crystal, symmetry, case, functional, remark, result
ordered Ga0.25Al0.75P, P-43m, "Sr_Al, atomically ordered alloy", HSE, not checked against measurements, most positive stable charge state 1 e; lowest stable charge state -1 e
ordered In0.25Al0.75P, P-43m, "Si_Al, atomically ordered alloy", r²SCAN with HSE06 band edges, this method missed its lab check, most positive stable charge state 1 e; lowest stable charge state 0.00 e
bixbyite indium(III) oxide, Ia-3, "B_In, Wyckoff 24d, CN = 6 (O), d_avg = 2.19 Å", r²SCAN with HSE06 band edges, the carriers may be the host's own; a charge may not be stable; a further charge may be stable, most positive stable charge state 3 e
2H-molybdenum ditelluride, -, Na_i, DD-RSH-CAM, a lower state may be missing; this method missed its lab check, most positive stable charge state 1 e; lowest stable charge state 0.00 e
ordered Ga0.75Al0.25P, P-43m, "As_i, atomically ordered alloy", r²SCAN with HSE06 band edges, a lower state may be missing; the guest may have taken a host atom's site; a further charge may be stable, most positive stable charge state 1 e
alpha-bismuth(III) selenide, -, Sn_Bi, DD-RSH-CAM, a further charge may be stable; this method missed its lab check, most positive stable charge state 1 e; lowest stable charge state -1 e
ordered Hf0.5Zr0.5O2, P-1, "Ag_Hf, atomically ordered alloy", DD-RSH-CAM, -, most positive stable charge state 1 e; lowest stable charge state -3 e
MgAl2O4 spinel, Fd-3m, "vanadium (V, which isn't a vacancy) on Mg's site", HSE, this method missed its lab check, most positive stable charge state 3 e
ordered Mg0.25Zn0.75Se, P-43m, "As_Se, atomically ordered alloy", r²SCAN with HSE06 band edges, a charge may not be stable; a further charge may be stable; this method missed its lab check, most positive stable charge state 2 e
boron carbide, Cm, Ag_i, DD-RSH-CAM, a lower state may be missing; a further charge may be stable; this method missed its lab check, most positive stable charge state 1 e
alpha-Si3N4, P31c, "C on Si's site, on the 6c site with 4 N neighbours at a mean 1.74 Å", r²SCAN with HSE06 band edges, -, most positive stable charge state 1 e
cubic scandia, Ia-3, "Li_Sc, site 8a, first coordination shell 6 × O, average site–O distance 2.12 Å", r²SCAN with HSE06 band edges, a further charge may be stable, most positive stable charge state 2 e; lowest stable charge state -2 e
ordered Mg0.75Cd0.25Te, P-43m, "C_i, atomically ordered alloy", r²SCAN+rVV10 with HSE06 band edges, a lower state may be missing; a charge may not be stable, most positive stable charge state 3 e; lowest stable charge state -2 e
zircon-type hafnium orthosilicate, -, Pt_i, HSE, a further charge may be stable; a lower state may be missing; this method missed its lab check, most positive stable charge state 4 e; lowest stable charge state -4 e
zeta-niobium(V) oxide, -, Zn_Nb, HSE, -, most positive stable charge state 3 e; lowest stable charge state -3 e
rhombohedral YOF, R-3m, Se on F's site, r²SCAN with HSE06 band edges, a further charge may be stable; this method missed its lab check, most positive stable charge state 5 e; lowest stable charge state -1 e
ordered In0.25Al0.75As, P-43m, "Pd_In, atomically ordered alloy", DD-RSH-CAM, -, most positive stable charge state 1 e
Y3Al5O12 garnet, -, "Na_Al, site 16a, first coordination shell 6 × O, average site–O distance 1.92 Å", HSE, a charge may not be stable; a further charge may be stable, most positive stable charge state 0.00 e
ordered Mg0.125Zn0.875Se, F-43m, "C_Zn, ordered-alloy host, Wyckoff position 24g, coordinated by 4 Se atoms (mean bond length 2.46 Å)", r²SCAN with HSE06 band edges, -, most positive stable charge state 2 e; lowest stable charge state -1 e
ordered GeSe0.25S0.75, P-1, "P_Se, atomically ordered alloy", HSE, not checked against measurements, most positive stable charge state 0.00 e; lowest stable charge state -1 e
FeSi-type ruthenium monosilicide, -, Pd_i, DD-RSH-CAM, a lower state may be missing; a further charge may be stable; this method missed its lab check, most positive stable charge state 0.00 e
zircon (ZrSiO4), -, Ni_i, DD-RSH-CAM, a lower state may be missing; this method missed its lab check, most positive stable charge state 3 e; lowest stable charge state -2 e
ordered AlSb0.125As0.875, F-43m, "Co_i, atomically ordered alloy", r²SCAN with HSE06 band edges, a lower state may be missing; a further charge may be stable, most positive stable charge state 1 e; lowest stable charge state 0.00 e
ordered InAs0.25P0.75, P-43m, "Ni_i, atomically ordered alloy", HSE, a lower state may be missing; this method missed its lab check, most positive stable charge state 1 e; lowest stable charge state 0.00 e